Calculated properties

PET-OMat-S (machine-learned potential) predicts that BaTi2Sb2S [P4/mmm] (+0.8% uniaxial strain along [001]) has a volume of 24.9 Å³/atom.

DFT (PBE) predicts that BaCoSO [Cmcm] (-2% biaxial strain in the (100) plane) has a net magnetic moment of 0.75 μB/atom.

DFT (PBE) predicts that monoclinic TiNbAl6 [C2/m] (remark: doubtful: it includes the strain energy of another functional's geometry) has a formation energy of -0.40 eV/atom.

DFT (PBEsol) predicts that IrAl2 [P4/mmm] (remark: without LO-TO splitting) has a highest zone-center phonon frequency of 380 cm-1.

DFT (PBEsol) gives cubic InAlO3 [Pm-3m] a formation energy of -1.92 eV/atom.

DFT-LDA gives monoclinic Pd3Ni5Si8 [Cm] (+3% uniaxial strain along [001]) a volume of 12.7 Å³/atom.

PET-MAD-S 1.6 (machine-learned potential) predicts that TaNbN2 [Pmm2] (+1.2% biaxial strain in the (100) plane) has an energy relative to the unstrained cell of 6.041 meV/atom and a mean in-plane stress, positive in tension of 7.393 GPa.

DFT (PBE) gives tetragonal Ba2SrHf3O9 [P4/mmm] (remark: doubtful) a lattice constant c of 12.54 Å.

In the lab, unstrained TiO2 (rutile, P42/mnm) shows a highest zone-centre phonon of 826 cm⁻¹ (B2g, highest Raman-active mode). TPSS gives rutile (TiO2) (+1% biaxial strain in the (001) plane) (remark: without LO-TO splitting) a highest zone-center phonon frequency of 775 cm-1.

DFT (PBE) gives orthorhombic Ru3Ir [Imm2] (-1.6% biaxial strain in the (100) plane) a density of states within about 0.2 eV of the Fermi level of 0.805 states/eV per atom, a mean Fermi velocity of 5.966 10⁵ m/s, an energy relative to the unstrained cell of 16.15 meV/atom and a mean in-plane stress, positive in tension of -11.56 GPa.

AM05 gives Ag6CSe [P-6m2] a volume of 17.1 Å³/atom.

PET-MAD-S 1.6+D3(BJ) (machine-learned potential) predicts that LiInF4 [R-3m] has an elastic constant C44 of 42.55 GPa, a Poisson's ratio (Hill average) of 0.348, a longitudinal speed of sound in a polycrystal of 4.710 km/s, a transverse speed of sound in a polycrystal of 2.273 km/s and an elastic Debye temperature of 337.8 K.

DFT (PBE) predicts that tetragonal BiGaO3 [I4/mcm] has a formation energy of -1.41 eV/atom.

MACE-MPA-0 (machine-learned potential) predicts that orthorhombic MgSiN2 (+2% biaxial strain in the (010) plane, other dimensions held) has an energy relative to the unstrained cell of 9.418 meV/atom and a mean in-plane stress, positive in tension of 6.735 GPa.

DFT (PBE) predicts that rhombohedral Co3PtSi4 [R3] (+2% uniaxial strain along [0001]) has a density of states within about 0.2 eV of the Fermi level of 0.441 states/eV per atom, an energy relative to the unstrained cell of 3.345 meV/atom and a uniaxial stress, positive in tension of 4.604 GPa.

MACE-MPA-0 (machine-learned potential) predicts that rhombohedral Ga3Al2SbAs4 [R3m] has a shear modulus (Hill average) of 29.96 GPa, a Young's modulus (Hill average) of 77.81 GPa, an elastic constant C11 of 112.6 GPa, an elastic constant C12 of 43.65 GPa, an elastic constant C13 of 36.00 GPa and an elastic constant C33 of 123.0 GPa.

DFT (PBEsol) gives orthorhombic Pb2ZrTiO6 [Amm2] (+1% uniaxial strain along [100]) a hole mass (harmonic mean over directions) of 0.547 m_e, an energy relative to the unstrained cell of 0.648 meV/atom and a uniaxial stress, positive in tension of 1.591 GPa.

revPBE gives rutile NbO2 [P42/mnm] (at 2 GPa) a density of states within about 0.2 eV of the Fermi level of 0.521 states/eV per atom.

PBE+D3(BJ) gives CuPt-ordered GaAlAs2 [R3m] a calculated band gap of 0.84 eV.

PET-OMat-S (machine-learned potential) predicts that rhombohedral PtCoSi4 [R-3m] has an elastic constant C44 of 47.01 GPa, a Poisson's ratio (Hill average) of 0.367, a longitudinal speed of sound in a polycrystal of 5.686 km/s, a transverse speed of sound in a polycrystal of 2.603 km/s and an elastic Debye temperature of 358.4 K.

PBEsol+D3(BJ) gives rhombohedral La2NP [R-3m] (remark: doubtful) a density of states within about 0.2 eV of the Fermi level of 0.125 states/eV per atom.

DFT (PBEsol) gives tetragonal AuMn [P4/nmm] (remark: not the ground state) a net magnetic moment of 1.80 μB/atom.

DFT (PBE) predicts that cubic NiAuCuAl [F-43m] has a calculated band gap of 0.00 eV.

DFT (PBEsol) predicts that trigonal TaV2N3 [P-3m1] has a volume of 9.2 Å³/atom.

vdW-DF-cx predicts that rhombohedral In3SbTe6 [R3m] (on the lattice of Bi3SbTe6) has a density of states within about 0.2 eV of the Fermi level of 0.327 states/eV per atom.

DFT (PBEsol) predicts that cubic Ba2ZnTeO6 [Fm-3m] (+1% biaxial strain in the (001) plane) has a density of 6.880 g/cm³, a mean distance to the nearest neighbour of 2.150 Å, a shortest distance from O to its first shell of neighbours of 1.954 Å, a longest distance from O to its first shell of neighbours of 2.158 Å and a strain normal to the (001) plane of -1.188 %.

DFT (PBEsol) gives monoclinic NbMo2CrN4 [P2/m] a net magnetic moment of 0.04 μB/atom.

hybrid DFT (HSE06) gives orthorhombic Cd2SSe [Pmn21] (on the lattice of Sn2SSe) a calculated smallest direct gap of 1.036 eV.

GFN1-xTB (tight binding) predicts that Al4P2AsSb [Pmm2] (+1% uniaxial strain along [010]) (remark: without LO-TO splitting) has a highest zone-center phonon frequency of 403 cm-1.

DFT (PBEsol) predicts that monoclinic Sn2CGe [Cm] has a volume of 21.4 Å³/atom.

DFT (r2SCAN) predicts that orthorhombic Na4LuCrO5 [Cmcm] has a largest spin moment on one atom of 2.820 μB.

DFT (r2SCAN) gives rhombohedral V5CN4 [R-3m] a volume of 8.7 Å³/atom.